Computed values

Q: What does ωB97X-D3(BJ) give for gaseous Fe(acac) (name: (acetylacetonato)iron) (remark: a ground state's spin is unsure)?
A: The charge on the Fe atom from Hirshfeld population analysis (HPA) is 0.19 e, the Hirshfeld charge on the 2,4-pentanedionato ligand is -0.19 e, the Hirshfeld spin population on the Fe atom is 4.74 and the Hirshfeld spin population on the acetylacetonato ligand is 0.26.

Q: What does ωB97X-D3(BJ) give for gaseous FeCl(CO)3 (name: tricarbonylchloroiron) (remark: a ground state's spin is unsure)?
A: The charge on the Fe atom from Hirshfeld population analysis (HPA) is 0.10 e, the charge on the Cl atom from Hirshfeld population analysis (HPA) is -0.28 e, the minimum Hirshfeld fragment charge of one carbonyl ligand is 0.00 e, the highest q_Hirshfeld among the carbonyl ligands is 0.09 e, the Hirshfeld spin population on the Fe atom is 1.12 and the Hirshfeld spin population on the Cl atom is -0.01.

Q: What does ωB97X-D3(BJ) give for gaseous Fe(C4H6)(CO) (name: (butadiene)(carbonyl)iron)?
A: The charge on the Fe atom from Hirshfeld population analysis (HPA) is 0.18 e, the Hirshfeld charge on the butadiene ligand is -0.12 e, the Hirshfeld charge of the carbonyl ligand is -0.05 e, the Hirshfeld spin population on the Fe atom is 2.27, the Hirshfeld spin population on the butadiene ligand is -0.22 and the integrated spin density on the CO ligand (Hirshfeld partitioning) is -0.05.

Task: estimate the ωB97X-D3(BJ) result for gaseous FeCp2 (name: bis(cyclopentadienyl)iron).
Answer: charge on the Fe atom from Hirshfeld population analysis (HPA) 0.07 e and Hirshfeld charge per Cp ligand -0.03 e

Task: estimate the ωB97X-D3(BJ) result for gaseous Fe(CO)4(OH2)⁺ (doublet, cation of: aquatetracarbonyliron).
Answer: charge on the Fe atom from Hirshfeld population analysis (HPA) 0.10 e, minimum Hirshfeld fragment charge of one carbonyl ligand 0.13 e, highest q_Hirshfeld among the carbonyl ligands 0.16 e, Hirshfeld charge on the aqua ligand 0.31 e, Hirshfeld spin population on the Fe atom 0.93 and min. Hirshfeld spin on one CO ligand 0.01

Task: estimate the ωB97X-D3(BJ) result for gaseous FeOF2⁺ (quartet, cation of: difluorooxoiron) (remark: a ground state's spin is unsure).
Answer: charge on the Fe atom from Hirshfeld population analysis (HPA) 1.01 e, charge on the O atom from Hirshfeld population analysis (HPA) 0.12 e, Hirshfeld net atomic charge on each fluorine -0.07 e, Hirshfeld spin population on the Fe atom 3.19, Hirshfeld spin population on the O atom -0.67 and Hirshfeld Nα − Nβ for each F atom 0.24

Task: estimate the ωB97X-D3(BJ) result for gaseous FeOF⁺ (quintet, cation of: fluorooxoiron) (remark: a ground state's spin is unsure).
Answer: charge on the Fe atom from Hirshfeld population analysis (HPA) 1.13 e, charge on the O atom from Hirshfeld population analysis (HPA) -0.03 e, charge on the F atom from Hirshfeld population analysis (HPA) -0.10 e, Hirshfeld spin population on the Fe atom 3.37, Hirshfeld spin population on the O atom 0.41 and Hirshfeld spin population on the F atom 0.22

Q: What does ωB97X-D3(BJ) give for gaseous FeO⁻ (quartet, anion of: iron monoxide)?
A: The charge on the Fe atom from Hirshfeld population analysis (HPA) is -0.40 e, the charge on the O atom from Hirshfeld population analysis (HPA) is -0.60 e, the Hirshfeld spin population on the Fe atom is 2.75 and the Hirshfeld spin population on the O atom is 0.25.

Q: What does ωB97X-D3(BJ) give for gaseous Fe(CO)4(NCMe) (name: (acetonitrile)tetracarbonyliron)?
A: The charge on the Fe atom from Hirshfeld population analysis (HPA) is -0.07 e, the minimum Hirshfeld fragment charge of one carbonyl ligand is -0.05 e, the highest q_Hirshfeld among the carbonyl ligands is 0.00 e and the Hirshfeld charge on the acetonitrile ligand is 0.23 e.

Task: estimate the ωB97X-D3(BJ) result for gaseous Fe(CO)4⁺ (doublet, cation of: tetracarbonyliron) (remark: a ground state's spin is unsure).
Answer: charge on the Fe atom from Hirshfeld population analysis (HPA) 0.20 e, Hirshfeld charge on each CO ligand 0.20 e, Hirshfeld spin population on the Fe atom 1.06 and ρ_spin per CO ligand (Hirshfeld) -0.02

Q: What does ωB97X-D3(BJ) give for gaseous FeBr(CO)⁻ (triplet, anion of: bromo(carbonyl)iron)?
A: The charge on the Fe atom from Hirshfeld population analysis (HPA) is -0.12 e, the charge on the Br atom from Hirshfeld population analysis (HPA) is -0.45 e, the Hirshfeld charge of the carbonyl ligand is -0.42 e, the Hirshfeld spin population on the Fe atom is 2.50, the Hirshfeld spin population on the Br atom is 0.02 and the integrated spin density on the CO ligand (Hirshfeld partitioning) is -0.52.

Task: estimate the ωB97X-D3(BJ) result for gaseous Fe(allyl)2⁺ (quartet, rearranged, cation of: bis(allyl)iron).
Answer: charge on the Fe atom from Hirshfeld population analysis (HPA) 0.48 e and Hirshfeld spin population on the Fe atom 3.00